atomic I adsorbed on Ni/Si-terminated NiSi(111) precovered with 2.6 PF<sub>3</sub> per nm², supercell area of 1.16 nm² | rev-vdW-DF2 | shortest adsorbate-to-substrate I–Si bond distance: 2.53 Å